First-principles data

- orthorhombic Si₂CN₄ (100)/cubic Ca₃SnO (110) interface: r2SCAN+rVV10 with HSE06 band edges valence band offset of Si₂CN₄ with respect to Ca₃SnO -3.80 eV, conduction band offset of Si₂CN₄ with respect to Ca₃SnO 1.73 eV
- orthorhombic GeF₂ (101)/orthorhombic BeSiN₂ (010) interface: r2SCAN+rVV10 with HSE06 band edges valence band offset of GeF₂ with respect to BeSiN₂ -0.124 eV, conduction band offset of GeF₂ with respect to BeSiN₂ -1.48 eV
- tetragonal Pb₂ZrTiO₆ (110) [perovskite (100)]/tetragonal AgLaOS (001) interface: r2SCAN+rVV10 with HSE06 band edges valence band offset of Pb₂ZrTiO₆ with respect to AgLaOS -0.643 eV
- tetragonal Bi₂O₂Se (112)/monoclinic ScAl₃N₄ (010) [wurtzite (11-20)] interface: r2SCAN+rVV10 with HSE06 band edges valence band offset of Bi₂O₂Se with respect to ScAl₃N₄ 0.806 eV, conduction band offset of Bi₂O₂Se with respect to ScAl₃N₄ -3.29 eV
- cubic CdTe (110)/orthorhombic GeAsSe (001) interface: r2SCAN+rVV10 with HSE06 band edges valence band offset of CdTe with respect to GeAsSe 0.529 eV, conduction band offset of CdTe with respect to GeAsSe -0.457 eV
- orthorhombic GeS (100)/rhombohedral GeSb₂Te₄ (0001) interface: r2SCAN+rVV10 with HSE06 band edges valence band offset of GeS with respect to GeSb₂Te₄ -0.452 eV, conduction band offset of GeS with respect to GeSb₂Te₄ 1.01 eV
- eulytite-type Bi₄Ge₃O₁₂ (110)/rhombohedral LaAlO₃ (101̄4) interface, coincidence cell 2: r2SCAN+rVV10 with HSE06 band edges valence band offset of Bi₄Ge₃O₁₂ with respect to LaAlO₃ -0.883 eV, conduction band offset of Bi₄Ge₃O₁₂ with respect to LaAlO₃ -1.54 eV
- InSe (0001) [P6₃/mmc]/trigonal ZrS₂ (0001) interface: r2SCAN+rVV10 with HSE06 band edges valence band offset of InSe with respect to ZrS₂ 1.03 eV, conduction band offset of InSe with respect to ZrS₂ 0.483 eV